* Sr₂MnGe₂OS₆ (space group P4̄2₁m, #113), Cl dopant on an O site, 1 in 4: r2SCAN+rVV10 (remark: not the ground state) substitution energy E_sub 3.63 eV